Mg2TeS (space group Pna21), (120) surface
functional: r2SCAN+rVV10
specific surface energy: 0.55 J m⁻²

SrCaPrSbO6 (space group P-1), (1-10) slab
functional: r²SCAN
specific surface energy: 1.15 J m⁻²